Computed values

PtAl2 (space group Fm-3m), fluorite-type structure, in biaxial tension in (100), equal strains in the plane, free along its normal / DFT-r2SCAN / strain energy Es at biaxial strain ε = 0.8% 1.1 meV per atom / strain energy Es at biaxial strain ε = 2% 7.0 meV per atom / strain energy Es at biaxial strain ε = 4% 28.4 meV per atom / strain energy Es at biaxial strain ε = 6% 65.1 meV per atom / strain energy Es at biaxial strain ε = 8% 115.8 meV per atom / strain energy Es at biaxial strain ε = 10% 179.4 meV per atom
cubic Ni (space group Fm-3m, No. 225), tensile axis ∥ [100], all other σij = 0 / DFT-PBEsol (remark: past the first instability in PBEsol) / strain energy at 30% tensile strain 436.6 meV per atom / strain energy at 32.5% tensile strain 494.6 meV per atom / strain energy at 35% tensile strain 553.2 meV per atom / strain energy at 37.5% tensile strain 612.0 meV per atom / strain energy at 40% tensile strain 670.5 meV per atom / strain energy at 42.5% tensile strain 728.3 meV per atom
cubic Ru (space group Fm-3m, No. 225), compressed along the [111] axis, cell otherwise free to relax / DFT-r2SCAN (remark: past the first instability in r2SCAN) / E_strain at 16% compressive strain 830.5 meV per atom
hexagonal palladium silicide (Pd2Si) (space group P-62m, No. 189), Fe2P prototype, fully relaxed shear in the (11-20)[0001] slip system / DFT-r2SCAN / energy increase ΔE relative to the unsheared crystal at 14% shear strain 80.1 meV per atom / energy increase ΔE relative to the unsheared crystal at 15.1% shear strain 91.4 meV per atom / energy increase ΔE relative to the unsheared crystal at 15.8% shear strain 97.7 meV per atom / energy increase ΔE relative to the unsheared crystal at 16.2% shear strain 101.0 meV per atom / energy increase ΔE relative to the unsheared crystal at 16.6% shear strain 102.7 meV per atom / energy increase ΔE relative to the unsheared crystal at 17.5% shear strain 108.2 meV per atom
titanium nitride (TiN) (space group Fm-3m, No. 225), ordered O-for-N substitution (1 per 8 N sites), neutral Ti8N7O cell of symmetry Fm-3m, in tension along [100], other stresses relaxed / DFT-r2SCAN / strain energy at 1% tensile strain 1.5 meV per atom / strain energy at 2.5% tensile strain 8.9 meV per atom / strain energy at 5% tensile strain 31.6 meV per atom / strain energy at 7.5% tensile strain 63.9 meV per atom / strain energy at 10% tensile strain 102.7 meV per atom / strain energy at 11.2% tensile strain 123.5 meV per atom